SiO2/4H-SiC (polar faces, model 4), C atom (bonded to 3 Si at 1.88 Å; 0.0 Å from the defect's centre; 0.4 Å into the amorphous SiO2 from the interface at the Si face (0001) of 4H-SiC) at a C dangling bond (backed by three Si, a C adatom on the hollow site) (charge -1; 0.4 Å into the amorphous SiO2 from the interface at the Si face (0001) of 4H-SiC) in a stack by HSE06 (remark: one small model of the interface) → ground-state IAO charge of C -1.02 e
SiO2 on diamond(111), C atom (bonded to 4 C at 1.54 Å; 4.8 Å into the diamond from the interface) in a stack by HSE06 (remark: one small model of the interface) → ground-state IAO charge of C 0.00 e
Al2O3/4H-SiC(0001), C atom (bonded to 4 Si at 1.88 to 1.90 Å; 1.5 Å into the 4H-SiC from the interface at the Si face (0001) of 4H-SiC) in a stack by HSE06 (remark: one small model of the interface) → ground-state IAO charge of C -1.10 e